HSE06 predicts that HfMoS3Te [P3m1] has a calculated band gap of 0.00 eV.
SevenNet-0 (machine-learned potential) gives Ag4CuIn [P3m1] a shear modulus (VRH average) of 16.44 GPa, a Young's modulus E in the Hill approximation of 46.20 GPa, a second-order elastic constant C11 of 98.22 GPa, a second-order elastic constant C12 of 74.41 GPa, a second-order elastic constant C13 of 66.22 GPa and a second-order elastic constant C33 of 123.7 GPa.
SevenNet-0 (machine-learned potential) predicts that Cd4Hg2Se2TeS3 [C2] has an E_f of -0.44 eV atom⁻¹.
r2SCAN predicts that Ag2GaBSSe3 [P1] has a D_calc of 5.583 g cm⁻³, an average distance from each atom to its closest neighbor of 2.187 Å, a length of lattice vector a of 5.730 Å, a b-axis lattice constant of 5.907 Å, a lattice parameter c of 6.440 Å and an average bond length from B to its 4 closest atoms of 2.044 Å.